Computed values

Calculations on Co2AlSn (space group I4/mmm) with SCAN+rVV10 (remark: doubtful: it includes the strain energy of another functional's geometry) yield an energy measured from that of the P4/mmm ordering with an unlike-pair fraction of 67% of -13.35 meV atom⁻¹. Calculations on MnFeGe2 (space group P4/mmm) (P4/mmm-type order, 33% pairs of dissimilar atoms) with RPA@PBEsol (remark: doubtful: it includes the strain energy of another functional's geometry) yield an energy measured from that of the P4/mmm ordering with an unlike-pair fraction of 67% of -7.758 meV atom⁻¹.